First-principles data

Compound; System; Functional; Remark; Initial-state ΔBE(Zn 1s) vs. the Zn mean in the defect-free film [eV]; Zn 1s BE shift (initial state only, same atom, defective minus pristine) [eV]
amorphous In-Ga-Zn-O (In:Ga:Zn = 1:1:2); "Zn atom (bonded to 4 O; 3.87 Å from the defect) at an O vacancy holding two H (charge 0; as two H on metals; the missing O was bonded to 1 Ga and 2 Zn; nearest metals Ga at 1.9 Å, Zn at 1.9 Å, Zn at 2.1 Å, Zn at 3.1 Å and Ga at 3.3 Å)"; r2SCAN; "not checked against measurements; a learned potential made the glass; with the core hole its sign may differ"; -0.12; -0.05
non-crystalline In-Zn oxide of metal composition In:Zn = 2:1; "Zn atom (bonded to 4 O; 3.97 Å from the defect) at an O vacancy (charge +2; the missing O was bonded to 3 In and 1 Zn; nearest metals Zn at 2.1 Å, In at 2.4 Å, In at 2.5 Å, In at 3.0 Å and Zn at 3.7 Å)"; r2SCAN; "not checked against measurements; a learned potential made the glass; includes a lasting rearrangement of the glass; without the cell's charged background, about 0.2 eV higher per unit of positive charge; with the core hole its sign may differ"; -0.28; -0.05
amorphous Ga-Zn oxide (Ga:Zn = 1:2); "Zn atom (bonded to 5 O; 4.00 Å from the defect) at interstitial H (charge -1; as H on metal; nearest metals Zn at 1.6 Å, Zn at 1.6 Å, Ga at 3.0 Å, Zn at 3.5 Å and Zn at 3.6 Å)"; r2SCAN; "not checked against measurements; a learned potential made the glass; usually not the lowest form at this charge; includes a lasting rearrangement of the glass; without the cell's charged background, about 0.2 eV higher per unit of positive charge; with the core hole its sign may differ"; -0.41; 0.06
non-crystalline In-Zn oxide of metal composition In:Zn = 1:5; "Zn atom (bonded to 4 O; 3.97 Å from the defect) at interstitial H (charge -1; as H on metal; nearest metals Zn at 1.6 Å, Zn at 1.7 Å, Zn at 2.4 Å, Zn at 2.5 Å and In at 3.1 Å)"; r2SCAN; "not checked against measurements; a learned potential made the glass; usually not the lowest form at this charge; without the cell's charged background, about 0.2 eV higher per unit of positive charge; with the core hole its sign may differ"; 0.05; -0.06
amorphous In-Ga-Zn-O (In:Ga:Zn = 2:3:1); "Zn atom (bonded to 4 O; 3.13 Å from the defect) at an O vacancy holding two H (charge 0; as two H on metals; the missing O was bonded to 1 In and 2 Ga; nearest metals Ga at 2.0 Å, In at 2.1 Å, Ga at 2.5 Å, In at 3.0 Å and Ga at 3.4 Å)"; r2SCAN; "not checked against measurements; a learned potential made the glass; with the core hole its sign may differ"; -0.15; 0.02
amorphous In-Ga-Zn-O (In:Ga:Zn = 3:1:2); "Zn atom (bonded to 5 O; to 6 O without the defect; 3.79 Å from the defect) at an O vacancy holding one H (charge -1; as H on metal; the missing O was bonded to 3 In; nearest metals In at 1.9 Å, In at 2.2 Å, In at 2.2 Å, Zn at 3.5 Å and Zn at 3.5 Å)"; r2SCAN; "not checked against measurements; a learned potential made the glass; it may ionize in a larger cell; metals trap two of the electrons, and in HSE06 such forms are almost never as stable as charge +1; includes a lasting rearrangement of the glass; without the cell's charged background, about 0.2 eV higher per unit of positive charge; with the core hole its sign may differ"; 0.26; 0.20
non-crystalline Ga-Zn oxide of metal composition Ga:Zn = 1:5; "Zn atom (bonded to 4 O; 3.46 Å from the defect) at an O vacancy holding one H (charge -1; as H on metal; the missing O was bonded to 2 Ga and 1 Zn; nearest metals Ga at 1.4 Å, Ga at 1.6 Å, Zn at 1.7 Å, Zn at 3.2 Å and Zn at 3.3 Å)"; r2SCAN; "not checked against measurements; a learned potential made the glass; it may ionize in a larger cell; metals trap two of the electrons, and in HSE06 such forms are almost never as stable as charge +1; without the cell's charged background, about 0.2 eV higher per unit of positive charge; with the core hole its sign may differ"; 0.01; -0.18
amorphous In-Ga-Zn oxide (In:Ga:Zn = 2:1:3); "Zn atom (bonded to 5 O; to 4 O without the defect; 2.65 Å from the defect) at interstitial H (charge -1; as a hydroxyl; nearest metals In at 2.3 Å, In at 2.5 Å, Zn at 2.5 Å, Zn at 2.6 Å and Zn at 2.7 Å)"; r2SCAN; "not checked against measurements; a learned potential made the glass; metals trap two of the electrons, and in HSE06 such forms are almost never as stable as charge +1; without the cell's charged background, about 0.2 eV higher per unit of positive charge; with the core hole its sign may differ"; -0.62; -0.16
amorphous In-Ga-Zn-O (In:Ga:Zn = 3:2:1); "Zn atom (bonded to 4 O; 3.18 Å from the defect) at an O vacancy with two H 2.1 and 4.1 Å away (charge +2; as one H on metal and a hydroxyl; the missing O was bonded to 1 In and 2 Ga; the metals nearest to the vacant site are Ga at 2.4 Å, In at 2.5 Å, Ga at 2.6 Å, In at 3.2 Å and In at 3.3 Å)"; r2SCAN; "not checked against measurements; a learned potential made the glass; without the cell's charged background, about 0.2 eV higher per unit of positive charge; with the core hole its sign may differ"; -0.55; 0.17
non-crystalline In-Zn oxide of metal composition In:Zn = 1:2; "Zn atom (with a share of the trapped electrons; neighbours O at 1.98, 2.03 and 2.04 Å; nearest metal Zn at 2.35 Å; 2.24 Å from the defect) at interstitial H (charge -1; as a hydroxyl; nearest metals Zn at 2.2 Å, In at 2.5 Å, Zn at 2.5 Å, Zn at 2.6 Å and Zn at 2.7 Å)"; r2SCAN; "not checked against measurements; a learned potential made the glass; it may ionize in a larger cell; metals trap two of the electrons, and in HSE06 such forms are almost never as stable as charge +1; includes a lasting rearrangement of the glass; without the cell's charged background, about 0.2 eV higher per unit of positive charge; with the core hole its sign may differ"; 0.41; 0.66
amorphous Ga-Zn oxide (Ga:Zn = 2:1); "Zn atom (bonded to 4 O; 3.32 Å from the defect) at an O vacancy with one H 3.4 Å away (charge +1; as H on metal; the missing O was bonded to 2 Ga and 1 Zn; the metals nearest to the vacant site are Ga at 1.7 Å, Ga at 2.0 Å, Zn at 2.1 Å, Ga at 3.3 Å and Zn at 3.4 Å)"; r2SCAN; "not checked against measurements; a learned potential made the glass; without the cell's charged background, about 0.2 eV higher per unit of positive charge; with the core hole its sign may differ"; -0.26; -0.04
amorphous In-Ga-Zn-O (In:Ga:Zn = 1:1:4); "Zn atom (bonded to 4 O; 2.98 Å from the defect) at interstitial H (charge -1; as a hydroxyl; nearest metals Ga at 2.5 Å, Zn at 2.6 Å, Zn at 2.6 Å, Zn at 2.9 Å and Ga at 2.9 Å)"; r2SCAN; "not checked against measurements; a learned potential made the glass; it may ionize in a larger cell; metals trap two of the electrons, and in HSE06 such forms are almost never as stable as charge +1; without the cell's charged background, about 0.2 eV higher per unit of positive charge; with the core hole its sign may differ"; 0.51; 0.35
amorphous In-Ga-Zn oxide (In:Ga:Zn = 3:1:1); "Zn atom (bonded to 4 O; 2.29 Å from the defect) at an O vacancy (charge 0; the missing O was bonded to 2 In and 2 Zn; nearest metals Zn at 1.5 Å, In at 1.9 Å, In at 2.3 Å, Zn at 2.3 Å and Zn at 3.5 Å)"; r2SCAN; "not checked against measurements; a learned potential made the glass; it may ionize in a larger cell; with the core hole its sign may differ"; 0.27; -0.06
amorphous Ga-Zn oxide (Ga:Zn = 1:1); "Zn atom (bonded to 4 O; 3.96 Å from the defect) at an O vacancy (charge 0; the missing O was bonded to 2 Ga and 1 Zn; nearest metals Ga at 1.4 Å, Zn at 1.9 Å, Ga at 2.0 Å, Ga at 3.3 Å and Ga at 3.4 Å)"; r2SCAN; "not checked against measurements; a learned potential made the glass; with the core hole its sign may differ"; -0.50; -0.08
non-crystalline In-Zn oxide of metal composition In:Zn = 1:3; "Zn atom (bonded to 4 O; 3.61 Å from the defect) at an O vacancy holding one H (charge -1; as H on metal; the missing O was bonded to 1 In and 3 Zn; nearest metals Zn at 1.9 Å, Zn at 2.0 Å, Zn at 2.1 Å, In at 2.2 Å and Zn at 3.1 Å)"; r2SCAN; "not checked against measurements; a learned potential made the glass; it may ionize in a larger cell; metals trap two of the electrons, and in HSE06 such forms are almost never as stable as charge +1; without the cell's charged background, about 0.2 eV higher per unit of positive charge; with the core hole its sign may differ"; -0.38; -0.13
amorphous In-Zn oxide (In:Zn = 1:1); "Zn atom (bonded to 4 O; 3.65 Å from the defect) (the higher in shift of 2 such) at an O vacancy (charge 0; the missing O was bonded to 1 In and 2 Zn; nearest metals Zn at 1.4 Å, Zn at 1.7 Å, In at 1.9 Å, Zn at 3.4 Å and Zn at 3.5 Å)"; r2SCAN; "not checked against measurements; a learned potential made the glass; with the core hole its sign may differ"; 0.26; -0.08
amorphous In-Ga-Zn-O (In:Ga:Zn = 2:1:1); "Zn atom (bonded to 5 O; to 4 O without the defect; 2.50 Å from the defect) at two interstitial H from a split H2 (charge 0; as one H on metal and a hydroxyl; the metals nearest to either H are In at 1.7 Å, Zn at 2.5 Å, Ga at 2.6 Å, In at 2.6 Å and Ga at 3.0 Å)"; r2SCAN; "not checked against measurements; a learned potential made the glass; the structure isn't a minimum in HSE06; with the core hole its sign may differ"; 0.07; 0.02
amorphous In-Ga-Zn-O (In:Ga:Zn = 1:2:1); "Zn atom (neighbours O at 1.86, 1.96, 1.97 and 2.11 Å; nearest metal Zn at 2.68 Å; 3.55 Å from the defect) at interstitial H (charge +1; as a hydroxyl; nearest metals Ga at 2.3 Å, In at 2.6 Å, Ga at 2.8 Å, Ga at 2.8 Å and Ga at 2.9 Å)"; r2SCAN; "not checked against measurements; a learned potential made the glass; without the cell's charged background, about 0.2 eV higher per unit of positive charge; with the core hole its sign may differ"; 0.49; 0.61
amorphous InGaZnO4 (cooled at 3 K/ps); "Zn atom (with a share of the trapped electrons; neighbours O at 1.96, 2.07 and 2.16 Å; nearest metal Ga at 2.42 Å; 1.78 Å from the defect) at an O vacancy with one H 2.2 Å away (charge -1; as H on metal; the missing O was bonded to 1 In, 1 Ga and 2 Zn; the metals nearest to the vacant site are Ga at 1.7 Å, Zn at 1.8 Å, Zn at 2.3 Å, In at 2.4 Å and Zn at 2.9 Å)"; r2SCAN; "not checked against measurements; a learned potential made the glass; metals trap two of the electrons, and in HSE06 such forms are almost never as stable as charge +1; without the cell's charged background, about 0.2 eV higher per unit of positive charge; with the core hole its sign may differ"; 0.73; 0.42
amorphous In-Ga-Zn-O (In:Ga:Zn = 1:4:1); "Zn atom (with a share of the trapped electrons; neighbours O at 2.06, 2.16, 2.21, 2.22 and 2.41 Å; nearest metal Ga at 2.56 Å; 5.58 Å from the defect) at interstitial H (charge -1; as a hydroxyl; nearest metals Ga at 2.4 Å, Ga at 2.6 Å, Zn at 2.7 Å, Ga at 2.8 Å and In at 3.0 Å)"; r2SCAN; "not checked against measurements; a learned potential made the glass; it may ionize in a larger cell; metals trap two of the electrons, and in HSE06 such forms are almost never as stable as charge +1; without the cell's charged background, about 0.2 eV higher per unit of positive charge; with the core hole its sign may differ"; 0.27; 0.08
amorphous In-Ga-Zn-O (In:Ga:Zn = 5:1:6); "Zn atom (bonded to 4 O; 3.70 Å from the defect) at an O vacancy with one H 2.7 Å away (charge -1; as H on metal; the missing O was bonded to 1 In and 3 Zn; the metals nearest to the vacant site are Zn at 1.6 Å, Zn at 1.8 Å, In at 2.0 Å, Zn at 2.2 Å and Zn at 3.1 Å)"; r2SCAN; "not checked against measurements; a learned potential made the glass; it may ionize in a larger cell; metals trap two of the electrons, and in HSE06 such forms are almost never as stable as charge +1; without the cell's charged background, about 0.2 eV higher per unit of positive charge; with the core hole its sign may differ"; 0.01; -0.14
non-crystalline Ga-Zn oxide of metal composition Ga:Zn = 5:1; "Zn atom (bonded to 5 O; 3.23 Å from the defect) at interstitial H (charge -1; as a hydroxyl; nearest metals Ga at 2.5 Å, Ga at 2.5 Å, Ga at 2.5 Å, Zn at 2.6 Å and Ga at 3.2 Å)"; r2SCAN; "not checked against measurements; a learned potential made the glass; metals trap two of the electrons; without the cell's charged background, about 0.2 eV higher per unit of positive charge; with the core hole its sign may differ"; -0.01; 0.00
amorphous In-Ga-Zn oxide (In:Ga:Zn = 1:3:2); "Zn atom (bonded to 3 O; to 4 O without the defect; 1.55 Å from the defect) at an O vacancy (charge 0; the missing O was bonded to 2 Ga and 2 Zn; nearest metals Zn at 1.5 Å, Ga at 1.5 Å, Zn at 2.3 Å, Ga at 2.3 Å and Ga at 3.5 Å)"; r2SCAN; "not checked against measurements; a learned potential made the glass; with the core hole its sign may differ"; 0.82; 0.82
amorphous In-Ga-Zn-O (In:Ga:Zn = 2:1:2); "Zn atom (bonded to 4 O; 3.53 Å from the defect) at an O vacancy holding one H (charge -1; as H on metal; the missing O was bonded to 1 In, 1 Ga and 1 Zn; nearest metals Ga at 1.5 Å, Zn at 1.9 Å, In at 2.0 Å, Zn at 3.4 Å and Zn at 3.7 Å)"; r2SCAN; "not checked against measurements; a learned potential made the glass; it may ionize in a larger cell; metals trap two of the electrons, and in HSE06 such forms are almost never as stable as charge +1; without the cell's charged background, about 0.2 eV higher per unit of positive charge; with the core hole its sign may differ"; -0.25; 0.21